Calculated properties

DFT (LDA) predicts that CoNi₃Al₈ (space group C2/m, no. 12) has a N(E) within ~0.4 eV of EF of 0.476 states/eV per atom. DFT (PBE) gives CdAlGaS₄ (space group P2, no. 3) (superlattice, 2/2 stacking) a mass density of 3.420 g cm⁻³, a mean nearest-neighbor separation of 2.327 Å, a cell parameter a of 5.637 Å, a lattice constant b of 10.30 Å, a lattice parameter c of 5.640 Å and a conventional unit-cell parameter β of 90.00 °. DFT (LDA) predicts that RbAuTe (space group Pmma, no. 51) (remark: doubtful: it includes the strain energy of another functional's geometry) has a formation energy from the elements of -0.62 eV/atom. PBE+D3 predicts that InGaSbBi (space group R3m, no. 160) (superlattice, 1/1 stacking) (remark: doubtful: it includes the strain energy of another functional's geometry) has a formation energy from the elements of -0.02 eV/atom. PET-OMat-S (machine-learned potential) predicts that PtNiCu (space group P3m1, no. 156) has an elastic constant C44 of 60.63 GPa and an ω_max(Γ) of the simulation cell of 259.4 1/cm. MACE-MPA-0 (machine-learned potential) gives AgCuPdSn (space group Pmn2₁, no. 31) a volume of 16.6 Å³ per atom. DFT (PBEsol) gives FeCoPd (space group P3m1) a mass density of 9.923 g cm⁻³, a mean nearest-neighbor separation of 2.484 Å, a cell parameter a of 2.630 Å, a lattice parameter c of 6.178 Å and a mean Pd–neighbor distance (12 nearest neighbors) of 2.632 Å. PET-OMat-S+D3(BJ) (machine-learned potential) predicts that WMoS₄ (space group P-6m2, no. 187) has a formation energy from the elements of -0.98 eV/atom. DFT (LDA) predicts that Ruddlesden–Popper Li₂SrTa₂O₇ (space group I4/mmm, no. 139) has a formation energy from the elements of -3.17 eV/atom. DFT (LDA) gives a sheet of Sb2SSeTe (two layers, turned 180°, Te over Sb) a calculated electronic band gap of 0.30 eV. MACE-MPA-0 (machine-learned potential) gives Pd₂CoNiGe₂Si₂ (space group Pm, no. 6) (superlattice, 2/2 stacking) a volume of 14.1 Å³ per atom. DFT (PBE) gives V₂SSeTe₂ (space group P3m1, no. 156) a N(E) within ~0.4 eV of EF of 0.516 states/eV per atom, a spin polarisation near the Fermi level of -25.02 % and a highest spin moment of any atom of 1.087 Bohr magnetons.